Simulation summary

DFT-r2SCAN gives TiMo2CoP4 (space group P-3m1) a ρλ figure of merit along the worst transport axis of 14.2 ×10⁻¹⁶ Ω m².
r2SCAN+U gives Tl2SrV3F12 (space group C2/m) an electronic DOS at the Fermi energy of 0.21 per eV per atom.